Calculated properties

* β-Si3N4(0001) with 6.0 NH2 and 6.0 NH per nm², etch step (*N)2Si(OH)2 + H2O(g) → (*N)Si(OH)3 + *NH (H2O breaking the Si-N back bond; once the site has reacted with 1 H2O; the site also has a dative bond to *NH2), 1.50 nm² cell: ωB97M-V//r2SCAN+rVV10 with a CCSD(T) cluster correction (remark: r2SCAN+rVV10 missed its lab check on barriers; a higher saddle may lie on the way; a lower path may exist) activation barrier (from the adsorbed state) 1.31 eV, transition-state energy (relative to the separated reactants) 0.76 eV
* aminated m-HfO2(001) (3.8 μ-NH2 and 3.8 μ-OH per nm²), reaction N-H* + SiMe3(NMe2) → N-SiMe3* + HNMe2 (SiMe3(NMe2) = (dimethylamino)trimethylsilane), lateral cell area: 1.06 nm²: r2SCAN+rVV10 (remark: this method missed its lab check on barriers; a lower path may exist; the slab has a lower form) activation barrier (from the adsorbed state) 1.54 eV, transition-state energy (relative to the separated reactants) 0.82 eV
* α-cristobalite SiO2(101) with 4.9 single silanols per nm², etch step (*CH2)2(*O)SiF + HCl(g) → (*CH2)2SiClF + *OH (HCl breaking the Si-O back bond; CH2 in place of two of the site's O neighbours), 1.63 nm² cell: HSE06-D3(BJ)//r2SCAN+rVV10 with a CCSD(T) cluster correction (remark: r2SCAN+rVV10 missed its lab check on barriers; a higher saddle may lie on the way; the saddle covers only a later part of the step; the saddle covers only part of the step) activation barrier (from the adsorbed state) 2.22 eV, transition-state energy (relative to the separated reactants) 1.73 eV, reverse barrier 1.19 eV
* Mo(110) clean surface, reaction Cl* + H* → HCl (ligand's removal by adsorbed hydrogen; following HCl → Cl* + H*), 1.12 nm² slab cell: rev-vdW-DF2//r2SCAN+rVV10 (remark: not checked against measurements; no saddle was found) activation barrier 2.84 eV
* Si(111) whose top-layer Si atoms each carry one H, etch step (*Si)GeH(OH)2 + HF(g) → *SiH + GeHF(OH)2(g) (HF breaking the last Ge-Si back bond), lateral cell area of 1.15 nm²: r2SCAN+rVV10 (remark: this method missed its lab check on barriers) activation barrier (from the adsorbed state) 1.89 eV, transition-state energy (relative to the separated reactants) 1.31 eV, reverse barrier (from the adsorbed products) 1.84 eV
* clean Si(001)-2×1, reaction GeH4(g) → GeH3* + H* (dissociative adsorption; GeH3 goes to the C atom and H to the Si atom) at the two atoms of one dimer (bare Si and bare C), 2.36 nm² cell: HSE06-D3(BJ)//r2SCAN+rVV10 (remark: r2SCAN+rVV10 missed its lab check on barriers) activation barrier (from the adsorbed state) 0.26 eV, transition-state energy (relative to the separated reactants) -0.28 eV, reverse barrier 1.97 eV, overall barrier (largest rise from any state to a later one) 0.26 eV
* bare TiN(100) surface, reaction [C4H9S]* + Mo(C6H6)2 → [C4H9S]Mo(C6H6)* + C6H6 at a full inhibitor layer of butanethiol (bound by BuSH → C4H9S* + ½ H2; 5.6 per nm²), lateral cell area: 1.78 nm²: optB88-vdW//r2SCAN+rVV10 (remark: not checked against measurements; from a constrained structure, not a true saddle; its electronic state is in doubt; the reference layer relaxed to a lower form) activation barrier (from the adsorbed state) 5.78 eV
* otherwise H-covered Si(110), reaction SiHCl3(g) → SiHCl2* + Cl* (dissociative adsorption) at two bonded surface atoms (bare Ge and bare Ge), 1.25 nm² cell: HSE06-D3(BJ)//r2SCAN+rVV10 (remark: r2SCAN+rVV10 missed its lab check on barriers) activation barrier (from the adsorbed state) 0.44 eV, transition-state energy (relative to the separated reactants) -0.08 eV, reverse barrier 1.77 eV, overall barrier (largest rise from any state to a later one) 0.44 eV
* OH-terminated amorphous Al2O3 (7.2 OH nm⁻²), reaction SiHCl3 → SiHCl2* + Cl*, lateral cell area: 1.11 nm²: HSE06-D3(BJ)//r2SCAN+rVV10 (remark: r2SCAN+rVV10 missed its lab check on barriers; includes a surface proton's move; one patch of a glass that a learned potential made; other bonds change too; the slab has a lower form) activation barrier (from the adsorbed state) 0.24 eV
* Ge(100)-(2×1):H, one H per surface dimer atom, reaction Ge-H* + HfCl4 → Ge-Cl* + HfHCl3 (ligand's swap with surface hydrogen), 1.28 nm² slab cell: r2SCAN+rVV10 (remark: not checked against measurements) activation barrier (from the adsorbed state) 1.24 eV, transition-state energy (relative to the separated reactants) 0.68 eV, reverse barrier (from the adsorbed products) 0.14 eV, overall barrier (largest rise from any state to a later one, desorption included) 1.90 eV
* Au(111) at a terrace loading of 0.9 F/nm², etch step *Au + *F → AuF(g) (the Au is an adatom, and takes F from the terrace), lateral cell area of 1.16 nm²: rev-vdW-DF2//r2SCAN+rVV10 (remark: not checked against measurements; a higher saddle may lie on the way) activation barrier 0.03 eV, reverse barrier (from the adsorbed products) 0.15 eV, overall barrier (largest rise from any state to a later one, desorption included) 2.31 eV
* amorphous Si36O75H6 cell representing SiO2 with one OH per six silicon atoms, reaction Si-OH + HF → Si-F + H2O of one molecule with one Si-OH bond, for the bond with the lowest-energy transition state found: PBE0-D3(BJ) on r2SCAN+rVV10 geometries (remark: barely checked against measurements; the glass is a bond-switching model; probably about 0.2 eV too low, to judge by coupled cluster on molecules) activation barrier (from the molecule's lowest state beside the bond) 0.97 eV
* Si0.25Ge0.75 (001) 2x1, clean, fully strained to Si, in-plane strain −3.0%, reaction AsH3(g) → AsH2* + H* (dissociative adsorption) at the two atoms of one dimer (bare Si and bare Si), 2.36 nm² slab cell: HSE06-D3(BJ)//r2SCAN+rVV10 (remark: r2SCAN+rVV10 missed its lab check on barriers; one random arrangement of the alloy) activation barrier (from the adsorbed state) 0.66 eV, transition-state energy (relative to the separated reactants) -0.46 eV, reverse barrier 2.05 eV
* clean Ru(0001) surface, reaction SiMe2(tBu)(NMe2) → SiMe2(tBu)* + NMe2* (SiMe2(tBu)(NMe2) = (tert-butyl)(dimethylamino)dimethylsilane), lateral cell area: 1.01 nm²: rev-vdW-DF2//r2SCAN+rVV10 (remark: r2SCAN+rVV10 missed its lab check on barriers; a lower path may exist; crowded by its periodic images) activation barrier (from the adsorbed state) 1.23 eV, transition-state energy (relative to the separated reactants) 0.25 eV
* (0001) surface of LaF3, ligand transfer F* + SiHCl(CH3)2 → Cl* + SiHF(CH3)2, which hands Cl to a top La atom (originally bonded to 9 F), lateral cell area of 1.33 nm²: r2SCAN+rVV10 (remark: this method missed its lab check on barriers) activation barrier (from the adsorbed state) 0.57 eV, transition-state energy (relative to the separated reactants) -0.05 eV, reverse barrier (from the adsorbed products) 0.22 eV
* bare W(110), reaction EtI → C2H5* + I* (EtI = iodoethane), 1.13 nm² cell: rev-vdW-DF2//r2SCAN+rVV10 (remark: r2SCAN+rVV10 missed its lab check on barriers) activation barrier (from the adsorbed state) 0.20 eV, transition-state energy (relative to the separated reactants) -1.13 eV